crystal, system, functional, remark, principal ⁷³Ge hyperfine value (smallest in size) [MHz], principal ⁷³Ge hyperfine value (middle in size) [MHz], principal ⁷³Ge hyperfine value (largest in size) [MHz]
hexagonal germanium oxide, "Hf substituting for Ge complexed with a missing O atom, charge +1, spin 1/2, about C1 symmetry, nucleus: Ge with 4 O at 1.73 to 1.75 Å, 3.19 Å from the atom with the most spin", hybrid DFT (HSE06), this charge is never the stable one; the isotropic part lacks core polarization, -23.3, -23.3, -26.7
germanium, "P–vacancy pair, at the measured lattice, charge 0, spin 1/2, about Cs symmetry, nucleus: Ge with 4 Ge at 2.45 to 2.46 Å, 4.16 Å from the atom with the most spin", hybrid DFT (HSE06), "probably depends on the cell's size; sensitive to the k-mesh; rough, as it's sensitive to the k-mesh; the isotropic part lacks core polarization", -4.49, -4.63, -11.1
hexagonal lanthanum(III) oxide, "Ge substituting for La complexed with Y substituting for La, charge 0, spin 1/2, about Cs symmetry, nucleus: Ge with 4 O at 1.88 to 1.93 Å, part of the defect and with the most spin", hybrid DFT (HSE06), this charge is never the stable one; the isotropic part lacks core polarization, -693, -693, -731
α-aluminium oxide, "Ge substituting for Al complexed with Si substituting for Al, charge +1, spin 1/2, about C1 symmetry, nucleus: Ge with 5 O at 1.87 to 2.14 Å, part of the defect and with the most spin", hybrid DFT (HSE06), this charge is never the stable one; the isotropic part lacks core polarization, -1571, -1571, -1580